crystal	space group	system	functional	remark	result	experimental value
purple gold (AuAl2)	-	-	HISS	-	density of states within about 0.4 eV of the Fermi level 0.257 states/eV per atom	-
NbCo2	#227	Mn_Nb center, 1/8 substitution	HSE06	-	density of states within about 0.4 eV of the Fermi level 0.493 states/eV per atom; spin polarisation near the Fermi level 1.39 %; net spin moment of the cell 38.97 μB; largest spin moment on one atom 4.158 μB	-
La2Rh4AgAs3	#115	Ag_La^{0} center, periodic cell with 30 atoms	WC	-	density of states within about 0.4 eV of the Fermi level 0.558 states/eV per atom	-
Ni9InSn2	P4/mmm	neutral In vacancy, 48-atom cell	SOGGA	-	density of states within about 0.4 eV of the Fermi level 1.122 states/eV per atom; spin polarisation near the Fermi level -20.46 %; net spin moment of the cell 5.696 μB; largest spin moment on one atom 0.372 μB	-
V13Pd3	#38	-	HSE06	-	density of states within about 0.4 eV of the Fermi level 0.729 states/eV per atom	-
Sr2RhPtN	P4/mmm	O substituting for N, 16.7% O	r2SCAN	-	density of states within about 0.4 eV of the Fermi level 0.300 states/eV per atom	-
Co2AuSe4	#141	B_i^{0} center, periodic cell with 28 atoms	r2SCAN	-	density of states within about 0.4 eV of the Fermi level 0.333 states/eV per atom	-
Nb6IrSn	#200	Sb_Sn center, 1/4 substitution	vdW-DF3-opt2	-	density of states within about 0.4 eV of the Fermi level 1.086 states/eV per atom	-
Ti4Si3Ge	#10	-	PBEsol	-	density of states within about 0.4 eV of the Fermi level 0.584 states/eV per atom; shear modulus (Hill average) 58.63 GPa; Young's modulus (Hill average) 153.6 GPa; Poisson's ratio (Hill average) 0.310	-
Ti2MoAlC2	#186	Al_Ti^{0} center (3-fold site), periodic cell with 48 atoms	r²SCAN+SOC	-	density of states within about 0.4 eV of the Fermi level 0.335 states/eV per atom	-
Mg3YPd4	#123	Zr_Y center, 1/4 substitution	MS-B86bl	-	density of states within about 0.4 eV of the Fermi level 0.407 states/eV per atom	-
Pt2Cu3Zn3	#47	-	SOGGA11	-	density of states within about 0.4 eV of the Fermi level 0.292 states/eV per atom	-
V5Ga3	#119	v_V^{0} center (next to 6 Ga and 6 V), periodic cell with 32 atoms	WC	-	density of states within about 0.4 eV of the Fermi level 0.803 states/eV per atom	-
Pt2Se3Te	Pm	-	LDA	-	density of states within about 0.4 eV of the Fermi level 0.326 states/eV per atom	-
WRh2Co	#40	Co_W^{0} center, periodic cell with 32 atoms	r2SCAN	-	density of states within about 0.4 eV of the Fermi level 0.589 states/eV per atom; spin polarisation near the Fermi level -14.83 %; largest spin moment on one atom 2.271 μB	-
magnetite (Fe3O4)	-	-	HSE06	-	density of states within about 0.4 eV of the Fermi level 0.192 states/eV per atom; spin polarisation near the Fermi level -100 %; largest spin moment on one atom 4.012 μB	ordered moment = 3.6 μB (single crystal, for Fe, 298 K, B (octahedral) site, possibly 1.2% Ti, room temperature uncertain)
TiW6	#166	V_W^{0} center (next to 3 Ti and 11 W), periodic cell with 28 atoms	HSE06	-	density of states within about 0.4 eV of the Fermi level 0.491 states/eV per atom	-
Sn6GeSi5	#6	-	optB88-vdW	-	density of states within about 0.4 eV of the Fermi level 0.066 states/eV per atom	-
ZrTiAs	#139	-	LDA	-	density of states within about 0.4 eV of the Fermi level 0.632 states/eV per atom	-
LaTiAlGe2	#119	Al_La^{0} center, periodic cell with 25 atoms	rVV10	-	density of states within about 0.4 eV of the Fermi level 0.694 states/eV per atom	-
CaRhGa3	#107	Si_Ga center (8-fold site), 1/15 substitution	r2SCAN	-	density of states within about 0.4 eV of the Fermi level 0.443 states/eV per atom	-
YNiP	#194	Y_Ni^{0} center, periodic cell with 36 atoms	r2SCAN	doubtful: the average over energy may be far from the value at the Fermi level itself, and can even change the other way	density of states within about 0.4 eV of the Fermi level 0.455 states/eV per atom	-
La2Ru2Zn	#12	-	optPBE-vdW	-	density of states within about 0.4 eV of the Fermi level 0.749 states/eV per atom	-
CaYRhPd	#216	Au_Pd center, 1/8 substitution	optB88-vdW	-	density of states within about 0.4 eV of the Fermi level 0.455 states/eV per atom	-